Simulation summary

NiHf (space group P31m) by mBEEF → density of electronic states g(E) within roughly 0.4 eV on either side of the Fermi level 0.837 states/eV per atom
Au2SnSb (space group R-3m) by LDA (remark: doubtful: the k-mesh, or the interpolation on it, may be too coarse) → density of electronic states g(E) within roughly 0.4 eV on either side of the Fermi level 0.413 states/eV per atom
U<sub>2</sub>Ni<sub>3</sub>Al (space group P6<sub>3</sub>/mmc), uniaxial strain ε = +1.6% along [11-20] by LDA → density of electronic states g(E) within roughly 0.4 eV on either side of the Fermi level 1.930 states/eV per atom, spin polarization near the Fermi level 11.45 %, largest single-site spin moment (m<sub>max</sub>) 0.559 Bohr magnetons
In<sub>2</sub>Ge<sub>2</sub>Te<sub>7</sub> (space group C2/m) by LDA → density of electronic states g(E) within roughly 0.4 eV on either side of the Fermi level 0.253 states/eV per atom